First-principles data

amorphous InGaZnO4 of low density (5.24 g/cm³), Zn atom (bonded to 5 O at 1.96 to 2.27 Å), defect-free, quenched sample 1
functional: r2SCAN with semicore states
remark: such values missed their lab check; a learned potential made the glass
quadrupole coupling C_Q of ⁶⁷Zn: -11.2 MHz